Computed values

DFT-HSE06 run on Si vacancy near the heterointerface of Si₀.₅Ge₀.₅ coherently grown on Si(001), 7.5 Å into the Si from interface 1, at a site bonded to 4 Si (remark: one site in one model; one charge is only metastable; this method missed its lab check) finished: +2/+1 trap level above the Si₀.₅Ge₀.₅ valence band edge = -0.41 eV, E_CBM(Si₀.₅Ge₀.₅) − ε(+2/+1) = 1.15 eV, defect level (+2/+1) above EV of silicon = 0.10 eV, trap level depth Ec − Et for the +2/+1 transition, relative to Ec of silicon = 1.03 eV, +1/0 trap level above the Si₀.₅Ge₀.₅ valence band edge = -0.36 eV, E_CBM(Si₀.₅Ge₀.₅) − ε(+1/0) = 1.09 eV